Q: What does r2SCAN on HSE06 geometries give for Li on Al's site next to Mg on Al's site in wurtzite AlN in P63mc (charge 0, spin 3/2, about Cs symmetry, nucleus: Al with 4 N at 1.86 to 1.89 Å, 1.86 Å from the atom with the most spin, mean of 2 alike) (remark: the isotropic part lacks core polarization)?
A: The ²⁷Al isotropic hyperfine coupling constant is -9.30 MHz and the ²⁷Al anisotropic hyperfine constant b (A∥ = a + 2b) is 0.34 MHz.

Q: What does r2SCAN on HSE06 geometries give for the Ru_i defect in sapphire (Al2O3) (charge -1, spin 1/2, about C1 symmetry, nucleus: Al with 6 O at 1.80 to 1.99 Å, 4.55 Å from the atom with the most spin) (remark: this charge is never the stable one; the isotropic part lacks core polarization)?
A: The ²⁷Al isotropic hyperfine coupling constant is 35.3 MHz and the ²⁷Al anisotropic hyperfine constant b (A∥ = a + 2b) is 1.82 MHz.